| compound | space group | system | functional | index of refraction at λ = 589 nm (if hν is below the direct bandgap) | Δn at 589 nm (for hν < direct Eg) |
|---|---|---|---|---|---|
| vacancy-ordered double perovskite Cs2SnBr6 | - | gap: HSE06, wavelength: 589, thickness: 500 | r2SCAN+rVV10 with independent particles and HSE06's gap, at 589 nm | 1.96 | 0.000 |
| CsCdPO4 | No. 173 | gap: HSE06, wavelength: 589, thickness: 500 | r2SCAN+rVV10 with independent particles and HSE06's gap, at 589 nm | 1.65 | 0.031 |
| MgO | No. 225 | gap: G0W0, wavelength: 589, thickness: 500 | r2SCAN with independent particles and G0W0's gap, at 589 nm | 1.64 | 0.000 |
| rhombohedral perovskite LaAlO3 | - | gap: HSE06, wavelength: 589, thickness: 500 | r2SCAN with independent particles and HSE06's gap, at 589 nm | 2.05 | 0.012 |